Within r2SCAN, CuCm4O7 (C2/m) is found to have an average electron effective mass of 2.30 m₀.

Within r2SCAN, Zr2TiPt9 (P4/mmm) is found to have an Im ε_inter at ħω = 0.5 eV of 16, an Im ε_inter at ħω = 0.75 eV of 13, an Im ε_inter at ħω = 1 eV of 20, an Im ε_inter at ħω = 1.25 eV of 29, an Im ε_inter at ħω = 1.5 eV of 30 and an Im ε_inter at ħω = 2 eV of 37.

Within r2SCAN, ScMgRh5P2 (P4/mmm) is found to have an E_f of -0.83 eV atom⁻¹.

Co8O2(TeO6)(AsO4)2 (P2_1/c) was studied in r2SCAN+U, where its hole effective mass along the c axis equals 4.7 m₀ and its b-axis hole effective mass equals 38 m₀.